DFT results

crystal & functional & remark & reaction energy E$_{rxn}$, non-interacting separate adsorbates [eV] \\
\hline
surface step Ti(CH$_{3}$)Cl$_{3}$* + H* → TiCl$_{3}$* + CH$_{4}$* on the Si/Ti-terminated (131) surface of C54 TiSi$_{2}$, indexed with a < b < c & r²SCAN+rVV10//rev-vdW-DF2 & this method puts whole depositions too far uphill & -1.38 \\